{"compound": "CaFMgO4P", "space_group": "No. 15", "method": "r2SCAN", "number of electrons in occupied 3p states per P atom": 1.0, "normalized first moment of the occupied P 3p projected density of states about the VBM [eV]": -4.59, "number of electrons in occupied 2p states per O atom": 5.2, "normalized first moment of the occupied O 2p projected density of states about the VBM [eV]": -2.26, "number of electrons in occupied 2p states per F atom": 5.8, "normalized first moment of the occupied F 2p projected density of states about the VBM [eV]": -3.50}
{"compound": "BiInS2", "space_group": "No. 12", "method": "r2SCAN+rVV10", "CIE 1976 lightness": 66, "redness (a*)": -1, "CIELAB b*": -2, "C* value in CIELAB color space": 3}
{"compound": "HfN4Ta2", "space_group": "No. 63", "method": "r2SCAN", "Ta–N nearest-neighbor distance [Å]": 2.06, "Hf–N nearest-neighbor distance [Å]": 2.18}
{"compound": "AsMgPd2", "space_group": "No. 63", "method": "r2SCAN", "interband ε_2 at 3 eV": 11, "interband ε_2 at 5 eV": 6.7}